First-principles data

crystal  symmetry  system  theory  remark  calculated E_gap [eV]  experiment
CMo2N3Zr2  Cmmm, no. 65  -  PBEsol+DMFT  -  0.0  -
IrPtCu2Al4  P3m1  -  HISS+SOC  -  0.0  -
ordered Ta0.5Nb1.5Mn  Fmm2, no. 42  -  PBEsol+SOC  -  0.0  -
SrOs2O6 (strontium osmium oxide)  P-31m, no. 162  -  DFT (r2SCAN)  -  0.0  -
BeS (beryllium sulfide)  P-3m1, no. 164  -3% (0001) biaxial strain  DD-PBE0  -  5.0  unstrained BeS (F-43m): band gap 5.5 eV
Mg3Cd2HgS6 (magnesium cadmium mercury sulfide)  P3m1, no. 156  -  TASK  -  2.2  -
YNiB2 (yttrium nickel boride)  Amm2, no. 38  ε_[100] = +1.5%, uniaxial  hybrid DFT (HSE06)  -  0.0  -
AlCNSi  P3m1, no. 156  -1.5% (11-20) biaxial strain  mBJ  -  4.5  -
Na2TeCl2Br4  I4/m  -  hybrid DFT (HSE06)  doubtful: it relaxed to a cell whose proportions differ from the given one's by over 8%  3.1  -
CoAgNi4Ga2  I4/mmm  -  hybrid DFT (HSE06)  -  0.0  -
BaRuPb2O6 (barium ruthenium lead oxide)  R-3, no. 148  with the lattice vectors of CaRuPb2O6  hybrid DFT (HSE06)  -  0.0  -
RbLaAu2Br6 (rubidium lanthanum gold bromide)  R3, no. 146  with the lattice vectors of RbLaIn2Br6  hybrid DFT (HSE06)  -  3.0  -
C2GePTi4  P-6m2, no. 187  with the lattice vectors of Hf4GeC2P  LAK  -  0.0  -
BeCu2S3SeSn  P1, no. 1  at p = 5 GPa  WC  -  0.6  -
HfZrTiSe6  P312  at 0.5 GPa  rVV10  -  0.0  -
Al3B2Sb5  Imm2  -  hybrid DFT (HSE06)  -  0.8  -
Al2As2InN  P3m1, no. 156  +1.5% (0001) biaxial strain  SCAN0  -  1.0  -
Ge2N4Si  Imma, no. 74  -0.75% (001) biaxial strain  PBE0  -  4.4  -
Hf2TaTi3N6 (hafnium tantalum titanium nitride)  R32, no. 155  -  DFT (PBEsol)  -  0.0  -
Ta-V-Cr compound Ta2V3Cr  R-3m, no. 166  with the lattice vectors of Zr2V3Cr  HSE12s  -  0.0  -
CsIrTe2  R-3m  +2.25% uniaxial strain along [0001]  DD-r2SCANH  -  1.6  -
Al2B2P3Sb  R3m, no. 160  -  HISS  -  1.5  -
NS2O  P-1  at 8 GPa  rVV10  -  1.2  -
BrCd3Cl2Sb  Pm, no. 6  -  DFT (r2SCAN)  -  0.9  -